First-principles data

Calculations on a vacancy of O next to interstitial H in hexagonal La2O3 (P-3m1) (charge +1, at a 6-fold site of O, D3d symmetry, local vibrational mode: the highest of 2) with r2SCAN meta-GGA (remark: the H fills the vacancy) yield a kinetic energy distribution (KED) fraction for the H atom in the defect of 0.95 and an angle of the mode eigenvector to the crystallographic c axis at the defect's hydrogen atom of 1 °.